Simulation summary

At the r2SCAN+rVV10 level, m-phase ZrO2 (P21/c) with a cerium content of 12.5% of all cations (relaxed lattice parameters and positions (zero stress), one Zr28Ce4O64 SQS, no configurational averaging) (remark: not checked against measurements) shows an energy difference from the polar Pca2_1 phase, E − E(Pca2_1) of -7.3 meV per formula unit.